Simulation summary

formula  space group  method  alloy formation enthalpy from the R-3 parent compounds La4Ti3O12 and La4Hf3O12 [meV per atom]
La4HfTi2O12  R-3  HSE06 hybrid DFT  10.58